Calculated properties

At the r2SCAN+D4, averaged at 300 K level, Ga2PSCl (space group P3m1) shows a mean hole mass of 0.80 mₑ.
According to a calculation of effective masses (r2SCAN on HSE06's structure, without spin-orbit coupling), SrCdSnO$_4$ (space group P2/m, monoclinic) has a mean hole mass of 3.12 mₑ, a density-of-states mass of the electrons of 0.30 mₑ, an electron mass in the lightest direction of 0.28 mₑ, an electron mass in the heaviest direction of 0.33 mₑ, an electrons' distance to the next band at their edge of 2.19 eV and a density-of-states mass of the holes of 5.03 mₑ.